Computed values

r2SCAN predicts that one impact of a neutral 25 eV H atom on Cl-modified Si(100) (10.2 Cl nm⁻² added to the bare p(2×2) buckled-dimer reconstruction) (impinging along the normal, aimed 0.1 Å from the highest Si, with the line 1.85 Å from an Cl atom 1.0 Å over the top and 0.10 Å from an Si atom in the top level, surface at 0 K, at maximum projectile force) (remark: not checked against measurements; the pseudopotentials make the closest collision's repulsion too low; one trajectory, not a mean) has a potential energy U, with U = 0 for the slab at rest and the projectile infinitely far away of 23.39 eV.